Calculated properties

crystal	symmetry	case	method	computed energy gap [eV]	experiment
Mg₂SnSiN₄	I4̄2m, #121	-	r2SCANh	2.5	-
NaGaSi	P6₃/mmc, #194	-	B3PW91	1.2	-
B2 IrAl	Pm-3m	+1.5% biaxial strain in the (110) plane	M06-SX	0.0	-
SnGeO4	I-4m2	at 10 GPa	DSH	5.0	-
Ga₇AlAs₇Sb	R3m, #160	-	LDA	0.0	-
ZrTa2C	C2/m	-	AM05	0.0	-
ZrSiO4	I41/amd	+1.5% biaxial strain in the (110) plane	r2SCAN+D3(BJ)	5.2	unstrained ZrSiO4 (body-centred tetragonal, I41/amd): band gap = 6.5 eV (approximate experimental value)
cadmium telluride (CdTe)	-	under uniaxial strain of +3% in the [001] direction	r²SCAN	1.1	unstrained CdTe (zincblende, F-43m): band gap = 1.56 eV (300 K)
Cu2GeSTe2	Cm	-	GGA-PBEsol	0.0	-
Sc₄Zn₃Si	R3̄m, #166	-	LDA	0.0	-
MgLa2SnO6	R-3	-	HSE	6.0	-
Li₂AgBiBr₆	R3, #146	-	GGA-PBEsol	2.4	-